{"formula": "gaseous Ni(OH)(iPr-amd)", "case": "name: (N,N'-diisopropylacetamidinato)(hydroxo)nickel", "xc": "r2SCAN-D4//ωB97X-D3(BJ)", "remark": "the singlet is spin-contaminated, so the true gap may differ much", "electronic energy of the singlet relative to the triplet [eV]": 0.30}
{"formula": "gaseous VCp(OH)⁺", "case": "triplet, cation of: (cyclopentadienyl)(hydroxo)vanadium", "xc": "ωB97M-V//ωB97X-D3(BJ)", "remark": "the singlet is spin-contaminated, so the true gap is probably about twice this", "electronic energy of the singlet relative to the triplet [eV]": 0.40}